Formula  Symmetry  Case  Functional  Result  lab value
SiGe  Imm2  -  HSE03  theoretical lowest direct band-gap energy E_dir 1.596 eV  -
Ga3Sc2AlP5N  P31m  -  MACE-MPA-0 (machine-learned potential)  shear modulus (VRH average) 14.72 GPa; E_VRH 41.13 GPa; single-crystal elastic constant C11 82.72 GPa; single-crystal elastic constant C12 56.42 GPa; single-crystal elastic constant C13 60.95 GPa; single-crystal elastic constant C33 79.75 GPa  -
ordered Sn0.5Ge0.25Si0.25 (11-20)  R3m  4.3 Å slab, dangling bonds saturated with H  RPBE  theoretical lowest direct band-gap energy E_dir 2.067 eV  -
SiC  Pmma  (100) surface, 9.0 Å film  DFT (r2SCAN)  surface energy 1.63 J/m2  SiC (phase not stated): mean surface energy 2.8 J/m² (ceramic)
Ni5Pd2 (100)  C2/m  film thickness 12.0 Å  MEAM (force field)  surface energy 1.95 J/m2  -
WSO2  P4/mmm  -  PET-OMAD-S (machine-learned potential)  volume per atom 16.9 A^3/atom  -
KNaSbNbO6  F-43m  -  DFT (LDA)  volume per atom 12.1 A^3/atom  -
fluorite-type Sn2Pt (111)  -  film thickness 15.1 Å  DFT-PBE  work function φ 4.05 eV  -